## Ba3Au2In (P4/mmm, No. 123)
r2SCAN results
mean Bader charge (Ba): 1.19 e
mean Bader charge (Au): -1.22 e
mean Bader charge (In): -1.12 e

## V12Ga3P (Pmmm)
r2SCAN results
states at the Fermi level: 1.07 per eV per atom

## Ta2NiIr (P4/mmm, No. 123)
r2SCAN results
volume: 15.0 Å³/atom

## CaMnIrP2 (I-4m2, No. 119)
r2SCAN results
states at the Fermi level: 0.30 per eV per atom